First-principles data

low-density amorphous InGaZnO4 (5.24 g/cm³), O atom (bonded to 2 Ga; 2.86 Å from the defect) at an O vacancy holding one H (charge +1; as H on metal; the missing O was bonded to 1 In, 1 Ga and 1 Zn; nearest metals Zn at 1.8 Å, In at 2.0 Å, Ga at 2.8 Å, Zn at 3.0 Å and Zn at 3.3 Å) by DFT-r2SCAN (remark: such values missed their lab check; a learned potential made the glass; the structure isn't a minimum in HSE06) => ¹⁷O quadrupolar coupling constant C_Q 4.98 MHz, electric-field-gradient (EFG) asymmetry η 0.49